crystal; symmetry; system; theory; result
NbPt2; Immm, orthorhombic; -; PBEsol; density of states within about 0.4 eV of the Fermi level 0.548 states/eV per atom
Y5SiSe5; P-1; neutral Se interstitial, 33-atom cell; LDA; density of states within about 0.4 eV of the Fermi level 0.256 states/eV per atom
In7GaSe8; P3m1, trigonal; neutral Ga self-interstitial (Ga_i), 48 atoms per supercell; LDA; "computed widest gap near the Fermi level 0.294 eV; computed gap between filled and empty levels 0.000 eV"
Mg6SnO8; Fm-3m, cubic; -; HSE06; formation energy -2.52 eV per atom
CaPdZn2Ge; Imm2, orthorhombic; -; PBEsol; density of states within about 0.2 eV of the Fermi level 0.477 states/eV per atom
Y2TiPt3Al4; P-4m2, tetragonal; neutral Al vacancy defect (Vac_Al) (site 3 of 3), 30-atom supercell, elemental reference states; r2SCAN; formation energy 0.99 eV
CdAl4Sb4Se; Cm, monoclinic; -; HSE06; "onset of strong absorption (10 per μm) 2.804 eV; reflectance at 589 nm 32.34 %; refractive index at 589 nm 3.632; extinction coefficient at 589 nm 0.129; refractive index at 193 nm 1.179; extinction coefficient at 193 nm 2.541"
Y5TeSe5; P-1; neutral Kr interstitial, 33-atom cell; r²SCAN+SOC; density of states within about 0.4 eV of the Fermi level 0.331 states/eV per atom